With harmonic transition-state theory on rev-vdW-DF2, we obtain for the reaction HCHO* → HCO* + H* on Ir(111) precovered with 2.9 CH2CHCH2 per nm² (1.03 nm² cell) (remark: this method missed its lab check on clean surfaces' barriers; the saddle is mainly another motion than the bond's breaking) a log10 k_fwd (s⁻¹) at 200 °C of 11.8, a log10 k_fwd (s⁻¹) at 300 °C of 11.9, a log10 k_fwd (s⁻¹) at 400 °C of 12.0 and a log10 kb (s⁻¹ per site, unit coverages) at 300 °C of 5.6.
With DD-PBE0 on HSE06 geometries, we obtain for a Fe substitutional on Hf (FeHf) in hafnon (hafnium silicate) (charge -1, spin 5/2, about D2d symmetry, nucleus: O with 1 Si at 1.63 Å and 2 Hf at 2.12 to 2.27 Å, 4.49 Å from the atom with the most spin, mean of 4 alike) a ¹⁷O isotropic hyperfine coupling constant of -0.41 MHz, a ¹⁷O dipolar hyperfine coupling T (A∥ = a_iso + 2T) of -0.24 MHz, an electric quadrupole interaction constant eQV_zz/h of O-17 of -2.93 MHz and a Voronoi spin population of the atom of 0.004 electrons.
With RPBE, we obtain for Al-terminated θ-CuAl₂(001)/O-terminated α-quartz SiO₂(0001) coincidence interface with Ti on the Al site (one solute per 1.08 nm² of interface, lattice-matched at 3:5 surface cells with a 15° twist, mismatch strain of 3.5% and -0.4% taken up by SiO₂) (remark: the same calculation in r2SCAN missed its lab check; an idealized interface, with no sites tried inside the SiO2; the partner has distorted; the conductor would break within itself first; the fracture surfaces are metastable; the bare oxygen-rich face may have a lower form) a Rice-Wang change in cleavage work per impurity atom (negative when embrittling), impurity left on the CuAl₂ side of the cleaved interface of 0.13 eV.
With HSE06 on r²SCAN+rVV10 geometries, we obtain for (Mg, W) co-doped monoclinic Hf₀.₅Zr₀.₅O₂ (P21/c) with 3.12% Mg and 3.12% W on the cation sites (0 GPa, Hf₁₅Zr₁₅MgWO₆₄ quasirandom supercell, single configuration) (remark: not checked against measurements) an E − E_Pca2_1 of -62.2 meV per formula unit.
Calculations on gaseous TaI (name: tantalum monoiodide) with binary-encounter-Bethe (BEB) theory on G0W0 levels//ωB97X-D3(BJ) (remark: not checked against measurements; a ground state's spin is unsure) yield a total electron impact ionisation cross-section at 8 eV of 0.340 Å², a total electron impact ionisation cross-section at 10 eV of 1.48 Å², a total electron impact ionisation cross-section at 12 eV of 3.42 Å², a total electron impact ionisation cross-section at 15 eV of 6.09 Å², a total electron impact ionisation cross-section at 20 eV of 9.09 Å² and a total electron impact ionisation cross-section at 30 eV of 12.1 Å².
Calculations on Mg diffusion along the Σ5 (210)[001] symmetric tilt grain boundary in fcc Al with DFT (PBEsol) (remark: the same calculation in r2SCAN missed its lab check) yield a Mg–V pair migration energy along [001] (Al sites) of 0.86 eV, a Mg–V pair migration energy along [12̄0] (Al sites) of 1.03 eV, a Mg interstitial(cy) migration barrier along [001] of 1.07 eV and a Mg interstitial(cy) migration barrier along [12̄0] of 1.20 eV.
Calculations on oxygen atom transfer between IrH(PF₃)₃ and N₂O to give IrH(O)(PF₃)₃ and N₂ in the gas phase with PBE0-D3(BJ)//ωB97X-D3(BJ) (remark: the same calculation in ωB97M-V missed its lab check on activation energies; strong spin-orbit coupling is left out; a far lower saddle may exist) yield an enthalpy of the transition state at 298 K relative to the separated reactants for step 2 of 2 on the triplet pathway of 176.5 kJ mol⁻¹.
With B3LYP-D4/C-PCM, we obtain for the fourth transition state in the aqueous cleavage of the Ge-N bond of GeF3-NHGe(OH)3 (a cluster model of the oxidised surface of a nitride of Ge) by acid hydrolysis with H3O⁺ (3 further explicit waters, etchant at 1 mol/L, associative path; at this point: Ge-O forms) a distance between the central Ge and the leaving N of 2.026 Å, an absolute value of the imaginary frequency of 58 1/cm, a Ge···O distance for the bond being formed of 2.989 Å and an entering group–reaction centre–leaving group angle of 96 degrees.